DFT results

[PBEsol ΔSCF on r2SCAN+rVV10 geometries] W(110)-(2×1) with 0.5 ML of O in threefold hollow sites, surface W atom (bonded to O and 10 W, and to Cl of the adsorbate; 1.1 Å below the adsorbate-free surface's top heavy atom; one of 4 alike) beside the adsorbed product of the step TiCl4 → TiCl3* + Cl*, adsorbed at an areal density of 0.88/nm² (remark: its lab check passed, but had no case like this; the product may have lower forms): BE(W 4f7/2) relative to the Fermi edge with single-line experimental calibration = 31.51 eV, EB(W 4f7/2) − EB(substrate W 4f7/2) = 0.12 eV